rev-vdW-DF2 run on cluster of 3 Pt atoms on a single layer of 1T-HfS₂, lowest form found, including any reaction with the surface (remark: the same calculation in r2SCAN+rVV10 missed its lab check; it reacts with the surface, and a lower structure may well be missing) finished: average adatom–adatom binding energy per atom of the cluster, isolated-adatom reference (positive = attractive) = 0.23 eV, E/atom above the bulk metal = 1.06 eV
ωB97X-D3(BJ) run on gaseous RuOI⁻, quintet, anion of: iodooxoruthenium finished: d(Ru–O) = 1.753 Å, d(Ru–I) = 2.709 Å, I-Ru-O bond angle = 180 degrees
PBEsol at r²SCAN's lattice run on α-Al₂O₃, carbon dopant on an aluminum site, charge -1, C3 symmetry, local vibrational mode: the only one found about its light atoms (remark: its lab check passed, but had no case like this; further local modes may be missing) finished: harmonic wavenumber = 942 cm-1
ωB97X-D3(BJ) run on gas-phase reaction between AlCl₃ and CH₃ yielding AlCl₂ and CH₃Cl by abstraction finished: reaction entropy change ΔS at 298 K and a pressure of 1 bar = 15.2 J/(mol K), vibrational zero-point term in Δ_rH = 16.2 kJ mol⁻¹
transition-state theory on optB88-vdW//r²SCAN+rVV10 run on amorphous SiO₂ with 4.1 OH/nm², reaction Mo(CO)6 → Mo(CO)5* + CO at a full inhibitor layer of butyltrihydroxysilane (bound by Si(nBu)(OH)3 + H* → SiC4H11O2* + H2O; 2.8 per nm²), 1.45 nm² cell, gas at 10 Pa (remark: not checked against measurements; from a constrained structure, not a true saddle; one patch of a glass that a learned potential made; the slab has a lower form; with estimated vibrations) finished: log10(r_net / s⁻¹) per site at 150 °C, competing reactions neglected = -15.0, log10(r_net / s⁻¹) per site at 250 °C, competing reactions neglected = -11.8, log10(r_net / s⁻¹) per site at 350 °C, competing reactions neglected = -9.7
r²SCAN+rVV10 run on polar orthorhombic (Pca21) ZrO2 with Sc on 6.25% of the cation sites and compensating vacancies on 1.56% of the O sites, clamped to the polar phase's (001) plane at +3% biaxial strain, in its own lowest orientation, one quasi-random Zr30Sc2O63 cell finished: average volume per cation = 35.09 Å³, mean of the two in-plane normal stresses (positive in tension) = 8.4 GPa
HSE06 run on HfO₂ [P4₂/nmc], chromium dopant on a hafnium site (remark: this method missed its lab check on levels) finished: zero-phonon line (ZPL) for electron capture at q = 0 = 4.14 eV, lattice relaxation energy for electron capture by the 0 charge state = 2.16 eV, ⟨ħω⟩ (e⁻ capture, initial q = 0) = 63 meV, classical barrier for electron capture by multiphonon emission at a center of charge 0 = 0.45 eV, vertical emission energy for radiative electron capture by the 0 state = 1.98 eV, full width at half maximum of the emission band at 300 K for electron capture at charge 0 = 0.95 eV
r2SCAN run on near-interface Si2O≡Si• center with added F in HfO₂/Si(001), 0.5 Å into the Si from interface 1, the upper (001) face of Si against HfO2 (remark: one site in one model; shallow levels aren't counted; a lower structure may be missing) finished: Fermi-level-independent charge state within the band gap of Si = 0.00 e
B3LYP-D4/C-PCM run on the aqueous cleavage of the Si-Si bond of Si(SiH3)2(OH)-SiH3 (a cluster model of silicon) by OH⁻ with N(CH3)4⁺, 3 further explicit waters, etchant at 1 mol/L, its parts already together, associative path (remark: this method missed its lab check) finished: free-energy increase ΔG at 25 °C between the two states identified by ωB97M-V as setting the barrier = 63.4 kJ mol⁻¹
PBEsol run on TaSn₂ [Fddd], r2SCAN structure, axes a < b < c finished: average Fermi velocity = 4.72 ×10⁵ m/s
r²SCAN+rVV10//rev-vdW-DF2 run on CH₃O/γ-TiAl(110) (Al-terminated), 1.37 nm² cell (remark: not checked against measurements; the surface itself rearranges; at best metastable in rev-vdW-DF2; may be far too high, as forms that rebuild the surface were set aside; the slab's lower magnetic state isn't used) finished: Ē_f per adsorbate (θ = 11.7 nm⁻², zero of energy: CH₄(g), H₂O(g), H₂(g)) = 0.13 eV, Ē_f per adsorbate (θ = 13.1 nm⁻², zero of energy: CH₄(g), H₂O(g), H₂(g)) = 0.35 eV
r2SCAN run on HfSiO4 [I41/amd], vacancy of O next to interstitial H, charge -1, C1 symmetry, local vibrational mode: the 2nd highest of 2 (remark: may lie within the host's longitudinal optical band) finished: Δω_harm (¹⁶O → ¹⁸O at an O site 2.17 Å from the defect H) = -6.3 cm-1
r²SCAN+rVV10 run on (001)-oriented freestanding β-Ga₂O₃ (C2/m) film 6 cation layers thick, indexed on a 12.2 × 3.0 × 5.8 Å cell, 2×1 cell, with 2 HF taken up on each face per 37 Å² cell (remark: not checked against measurements; sensitive to the arrangement of H; the k-mesh can miss a band edge) finished: E_vac − E_CBM(bulk) averaged over both faces = 5.61 eV
binary-encounter-Bethe (BEB) theory on Hartree-Fock orbitals with an ωB97M-V threshold run on gaseous RuF2(NH2), name: amidodifluororuthenium (remark: not checked against measurements; Hartree-Fock's electronic state may differ from DFT's; a ground state's spin is unsure) finished: Maxwellian EII rate coefficient at kT_e = 2 eV = 1e-16 m³/s, Maxwellian EII rate coefficient at kT_e = 3 eV = 9.3e-16 m³/s, Maxwellian EII rate coefficient at kT_e = 5 eV = 7.2e-15 m³/s, Maxwellian EII rate coefficient at kT_e = 10 eV = 4.5e-14 m³/s
r²SCAN with HSE06 band edges run on FeSi-type RuSi, boron dopant on a silicon site (remark: this method missed its lab check) finished: highest stable charge q = 0.00 e, minimum stable charge state = -1 e
harmonic transition-state theory on rev-vdW-DF2 run on decomposition of surface-bound Co(CH₂CHCH) to Co* and CH₂CHCH* on Si-terminated CoSi₂ (111) (remark: this method missed its lab check on barriers; the barrier may be too low, as DFT didn't follow the whole path) finished: decadic logarithm of the forward rate coefficient in s⁻¹ at 200 °C = 5.7, decadic logarithm of the forward rate coefficient in s⁻¹ at 300 °C = 7.0, decadic logarithm of the forward rate coefficient in s⁻¹ at 400 °C = 7.9, log10 of the backward rate constant in site⁻¹ s⁻¹ at 300 °C and unit coverages = 7.7
transition-state theory on ωB97M-V//r²SCAN+rVV10 run on Si0.5Ge0.5(100), with OH on each dimer's Si and H on its Ge, on alternate sides of the row, reaction Ge-H* + BuSH → Ge-SBu* + H2 (BuSH = butanethiol), 1.22 nm² cell, gas at 10 Pa (remark: r2SCAN+rVV10 missed its lab check on sticking probabilities; one random arrangement of the alloy; with estimated vibrations) finished: log10 k_fwd (k_fwd in s⁻¹, adsorbed reactant) at 250 °C = -5.8
r²SCAN ΔSCF run on ZnO, hydrogen-nitrogen pair (Hᵢ–N_O), charge 0, atom: O with 4 Zn at 1.97 to 1.99 Å, 2.8 Å from the defect (remark: such values missed their lab check) finished: ΔE_B(O 1s) relative to the perfect crystal = -0.08 eV, O 1s BE shift due to initial-state effects, relative to the perfect lattice = -0.08 eV, ΔE_B(O 1s) due to final-state effects (vs. the pristine host) = 0.00 eV
transition-state theory on HSE06-D3(BJ)//r²SCAN+rVV10 run on β-phase Si₃N₄(0001) with surface densities of 6.0 nm⁻² for fluorine and 6.0 nm⁻² for NH, ligand transfer F* + Si(CH3)4 → CH3* + SiF(CH3)3, which hands CH3 to a top Si atom (originally bonded to 3 N and 1 F), 1.50 nm² cell (remark: r2SCAN+rVV10 missed its lab check on barriers; a lower path may exist) finished: common logarithm of the elementary-step rate constant in s⁻¹ at 150 °C, referenced to the adsorbed state = -29.0, common logarithm of the elementary-step rate constant in s⁻¹ at 250 °C, referenced to the adsorbed state = -21.1, common logarithm of the elementary-step rate constant in s⁻¹ at 350 °C, referenced to the adsorbed state = -15.7
transition-state theory on optB88-vdW//r²SCAN+rVV10 run on Cu₂O(100) surface bearing 5.6 bridging OH groups per nm², representing the native oxide of copper, reaction Hf(NMe2)4 → Hf(NMe2)3* + NMe2* (Hf(NMe2)4 = tetrakis(dimethylamido)hafnium) at a full inhibitor layer of ethanol (bound by EtOH + OH* → C2H5O* + H2O; 5.6 per nm²), 1.43 nm² cell, gas at 10 Pa (remark: not checked against measurements; a surface atom is drawn up, over an unknown barrier; from a constrained structure, not a true saddle; the final products' energy is unknown; with estimated vibrations) finished: log10(r_net / s⁻¹) per site at 150 °C, competing reactions neglected = -48.8, log10(r_net / s⁻¹) per site at 250 °C, competing reactions neglected = -40.5, log10(r_net / s⁻¹) per site at 350 °C, competing reactions neglected = -34.8
B3LYP-D4/C-PCM with 12 explicit outer waters run on aqueous [CeF2(H2O)6]²⁺, dodecahedral, singlet finished: average Ce–F bond length = 2.092 Å, average Ce–OH₂ bond length = 2.509 Å, no. of H-bonds donated to outer H₂O = 12, number of hydrogen bonds accepted from outer-sphere water molecules = 4
PBEsol run on Co [P6₃/mmc], phosphorus atoms randomly occupying cobalt lattice sites, 6.2 per 100 lattice sites, begun with parallel moments finished: N(E_F) = 0.89 states/(eV atom)
r²SCAN ΔSCF on r²SCAN+rVV10 geometries run on clean (110) surface of molybdenum, surface Mo atom (bonded to 10 Mo, and to S of the adsorbate; 0.1 Å above the adsorbate-free surface's top heavy atom) beside reacted MeSO3H (split into CH3OS (on Mo), O (on Mo) and OH (on Mo)), coverage 0.89 per nm² (remark: its lab check passed, but had no case like this; other products may be lower) finished: Mo 3d5/2 core-level binding energy (CLBE, Fermi-level reference, aligned to one measured peak) = 227.68 eV, Mo 3d5/2 chemical shift referenced to the substrate's own Mo 3d5/2 line = -0.22 eV, initial-state contribution to the Mo 3d5/2 core-level shift relative to the substrate peak = -0.13 eV, screening component of the substrate-referenced molybdenum 3d5/2 binding-energy shift = -0.09 eV
r2SCAN run on Si [Fd3̄m], cleavage fracture on a (111) plane decorated with Mg_Si substitutional defects, 1.95 Mg per nm² or 1 per 4 primitive cells of the plane, neutral cell, cut between atomic planes 2.36 Å apart finished: traction at a rigid opening displacement of 2.2 Å = 2.32 GPa
ωB97M-V/SMD//B3LYP-D4 with no outer waters run on aqueous conversion of [Bi(C2H3O2)(H2O)6]²⁺ (dodecahedral, singlet, ligand bound by 2 carboxyl O) to [Bi(C2H3O2)(H2O)5]²⁺ (capped trigonal prismatic, singlet, ligand bound by 2 carboxyl O), balanced by liquid water; ligand, in any protonation state: acetate (remark: not checked against measurements) finished: Gibbs energy change under standard-state conditions at 25 °C = 0.6 kJ mol⁻¹
PBEsol run on Ruddlesden-Popper Sr2TiO4, (001) film at 0% biaxial strain, space group I4/mmm, the ideal Ruddlesden-Popper cell's axes a ≤ b (remark: the same calculation in r2SCAN+rVV10 missed its lab check; r2SCAN+rVV10 missed a lab check of how strain shifts anatase's soft mode) finished: soft-mode frequency ω_s in the a direction = 125 cm-1, wavenumber of the soft transverse optical phonon polarised along b = 125 cm-1, soft-mode frequency ω_s in the c direction = 212 cm-1, soft-mode fraction of the ionic dielectric constant along a = 0.80, Δε_soft/ε_ion along b = 0.80, soft-mode fraction of the ionic dielectric constant along c = 0.32
r2SCAN run on O-doped wurtzite GaN with O on 12.5% of anion sites and charge-compensating vacancies on 4.17% of cation sites, stress-free, Ga46N42O6 cell (remark: not checked against measurements) finished: squared thickness-mode coupling factor k_t² = 1.7 %
r2SCAN run on TiSi2 [Fddd], Pd migration by the interstitial mechanism, axes a < b < c (remark: not checked against measurements) finished: activation energy for migration in three dimensions = 0.98 eV, solution energy at the highest saddle point, relative to bulk Pd = 2.95 eV
rev-vdW-DF2 run on reaction SiHI₂(a) → SiHI(a) + I(a) on IrSi(011), Si termination, b < a < c axis convention (remark: this method missed its lab check) finished: activation energy (E_a) relative to the adsorbed reactant state = 0.07 eV
r²SCAN + defect scattering theory run on PtAl [P213], off-center C on Pt's site (remark: not checked against measurements; only the initial slope, as a whole at.% may add far less) finished: specific residual resistivity (dilute limit) = 159 μΩ cm per at.%
optB88-vdW//rev-vdW-DF2 run on *BHCl₂ → *BHCl + *Cl over Ru(0001) (remark: not checked against measurements) finished: reaction energy at infinite separation of the adsorbed species = -0.75 eV
PBEsol run on Pca2₁ Hf₀.₅Zr₀.₅O₂ with 6.25% Pb on cation sites, compensated by vacancies on 3.12% of O sites, stress-free, one quasi-random Hf15Zr15Pb2O62 cell, lowest unconstrained path found for polarization reversal in 32 formula units (remark: not checked against measurements) finished: switching barrier E_b = 30.0 meV per formula unit